Calculated properties

Task: estimate the r²SCAN result for monoclinic ZnInGa4 (C2/m, monoclinic).
Answer: (ρλ)_max (worst transport axis) 13.9 ×10⁻¹⁶ Ω m²

Q: What does r²SCAN give for hexagonal Y3RuGa3Sn2 (P-62m, hexagonal)?
A: The (ρλ)_max (worst transport axis) is 77.0 ×10⁻¹⁶ Ω m².

Task: estimate the r²SCAN result for MnFe2B4 (Immm).
Answer: (ρλ)_max (worst transport axis) 34.1 ×10⁻¹⁶ Ω m²

Task: estimate the r²SCAN result for tetragonal Y2Cu3Zn5 (P-4m2, tetragonal).
Answer: (ρλ)_max (worst transport axis) 23.0 ×10⁻¹⁶ Ω m²